## EuCd₂P₂ (P3̄m1)
r2SCANh results
spin moment at the Eu site: 6.89 μB

## tetragonal EuVO₄ (I4₁/amd)
LDA results
spin moment at the Eu site: 5.92 μB

## rock-salt EuSe (Fm-3m)
PBE+D3 results
spin moment at the Eu site: 6.75 μB
experiment: ordered moment 6.96 μB (NaCl type, for Eu, extrapolated to 0 K)

## EuGa₂Se₄ (Fddd)
PBE results
spin moment at the Eu site: 6.86 μB